DyTlTe2 (R-3m), electrons in the conduction band / DFT-HSE06 / highest power factor over relaxation time (300 K): 27 ×10¹⁰ W/(m K² s) / highest power factor over relaxation time (600 K): 56 ×10¹⁰ W/(m K² s) / highest power factor over relaxation time (900 K): 81 ×10¹⁰ W/(m K² s)